Simulation summary

Ni3Sn2Bi2 (Cm, no. 8), [100] axis strained uniaxially by +3%; PBEsol; longest distance from Ni to its first shell of neighbours: 2.969 Å; mean transverse strain: -0.782 %
Co3NiSi8 (Pmmm, no. 47); PBEsol; longest distance from Ni to its first shell of neighbours: 2.335 Å
orthorhombic TiNiSi, (100) in-plane biaxial strain of +3%; PBE; longest distance from Ni to its first shell of neighbours: 2.894 Å; strain normal to the (100) plane: -2.177 %
Ag4CuNiSn2 (Pm, no. 6), (001) in-plane biaxial strain of -1.2%; PBE; longest distance from Ni to its first shell of neighbours: 3.224 Å; strain normal to the (001) plane: 1.895 %
FeNiB2 (Pmn2_1, no. 31), (001) in-plane biaxial strain of -1%; PBEsol; longest distance from Ni to its first shell of neighbours: 2.149 Å; strain normal to the (001) plane: 0.847 %
Ru4CoNiAl6 (Cmmm, no. 65), (001) in-plane biaxial strain of +1%; PBEsol; longest distance from Ni to its first shell of neighbours: 2.966 Å; strain normal to the (001) plane: -0.913 %
MnCoPtNi (Pmmm, no. 47), (001) in-plane biaxial strain of +1.5%; PBE; longest distance from Ni to its first shell of neighbours: 2.647 Å; strain normal to the (001) plane: -1.356 %
NiAl (C2/m, no. 12), (010) in-plane biaxial strain of -2%; r²SCAN; longest distance from Ni to its first shell of neighbours: 2.758 Å; strain normal to the (010) plane: 2.053 %
PdNi5Al6 (C2/m, no. 12), (010) in-plane biaxial strain of -1.5%; PBEsol; longest distance from Ni to its first shell of neighbours: 2.527 Å; strain normal to the (010) plane: 2.252 %
Ni3Cu3Sn2 (Pmm2, no. 25), [001] axis strained uniaxially by +2.4%; PBE; longest distance from Ni to its first shell of neighbours: 2.900 Å; mean transverse strain: -0.862 %
Ni3Zn3Sn2 (Pmm2, no. 25), [001] axis strained uniaxially by +1%; PBE; longest distance from Ni to its first shell of neighbours: 3.279 Å; mean transverse strain: -0.359 %
NiCoPt2 (Cmmm), +2% biaxial strain in the (010) plane; PBEsol; longest distance from Ni to its first shell of neighbours: 2.726 Å; strain normal to the (010) plane: -2.378 %
RuCoNi3Al5 (Amm2, no. 38), [010] axis strained uniaxially by +3%; PBE; longest distance from Ni to its first shell of neighbours: 2.969 Å; mean transverse strain: -0.703 %
Fe6CoNi (Amm2, no. 38), (001) in-plane biaxial strain of +1%; PBEsol; longest distance from Ni to its first shell of neighbours: 2.461 Å; strain normal to the (001) plane: -0.743 %
Ni3Cu4 (C2/m, no. 12), [010] axis strained uniaxially by +0.5%; PBEsol; longest distance from Ni to its first shell of neighbours: 2.508 Å; mean transverse strain: -0.165 %
MnCoPtNi5 (Pmmm, no. 47), (001) in-plane biaxial strain of -0.5%; PBE; longest distance from Ni to its first shell of neighbours: 2.606 Å; strain normal to the (001) plane: 0.364 %
FeCoNi (Amm2), -3% biaxial strain in the (001) plane; PBEsol; longest distance from Ni to its first shell of neighbours: 2.568 Å; strain normal to the (001) plane: 3.000 %
PtNi3 (Pmmm, no. 47); PBEsol; longest distance from Ni to its first shell of neighbours: 2.698 Å
Ni5Ga3 (Cmmm, no. 65), [001] axis strained uniaxially by -1%; PBEsol; longest distance from Ni to its first shell of neighbours: 2.612 Å; mean transverse strain: 0.381 %
Ni3Al4 (C2/m, no. 12), [001] axis strained uniaxially by +0.5%; PBE; longest distance from Ni to its first shell of neighbours: 2.519 Å; mean transverse strain: -0.265 %
Ni2InBi (Pmn2_1, no. 31), [010] axis strained uniaxially by +1.2%; PBEsol; longest distance from Ni to its first shell of neighbours: 2.914 Å; mean transverse strain: -0.454 %
Fe3CoPdNi (Cm), +1.2% uniaxial strain along [001]; PBEsol; longest distance from Ni to its first shell of neighbours: 2.665 Å; mean transverse strain: -0.412 %
Co2PtNiSi4 (Pm, no. 6), [010] axis strained uniaxially by +1.2%; r²SCAN; longest distance from Ni to its first shell of neighbours: 2.827 Å; mean transverse strain: -0.387 %
NiWO4 (P2/c), +1.2% uniaxial strain along [100]; PBE; longest distance from Ni to its first shell of neighbours: 2.078 Å; mean transverse strain: -0.348 %
Co3Ni2Cu3Al8 (Pmm2, no. 25), under an applied pressure of 20 GPa; PBEsol; longest distance from Ni to its first shell of neighbours: 2.842 Å; change in volume: -9.510 %
TiNiGe2 (Pmn21), -1.5% biaxial strain in the (001) plane; r²SCAN; longest distance from Ni to its first shell of neighbours: 2.745 Å; strain normal to the (001) plane: 1.017 %
Ru2Ni2Cu (C2/m, no. 12), (100) in-plane biaxial strain of -1.6%; PBEsol; longest distance from Ni to its first shell of neighbours: 2.610 Å; strain normal to the (100) plane: 1.648 %
CoNiGeSi (Pmm2), -2.4% biaxial strain in the (010) plane; PBEsol; longest distance from Ni to its first shell of neighbours: 2.388 Å; strain normal to the (010) plane: 2.866 %
CoPtNi (Imm2, no. 44), [100] axis strained uniaxially by -0.75%; PBEsol; longest distance from Ni to its first shell of neighbours: 2.659 Å; mean transverse strain: 0.212 %
TaNbNi2Al4 (Cm, no. 8), (001) in-plane biaxial strain of +1.5%; PBEsol; longest distance from Ni to its first shell of neighbours: 2.914 Å; strain normal to the (001) plane: -2.027 %
Co3NiC2 (Pm), +2.4% biaxial strain in the (001) plane; PBEsol; longest distance from Ni to its first shell of neighbours: 1.952 Å; strain normal to the (001) plane: -2.901 %
PdNiGe2 (Pmn2_1, no. 31), [010] axis strained uniaxially by +2%; PBE; longest distance from Ni to its first shell of neighbours: 3.043 Å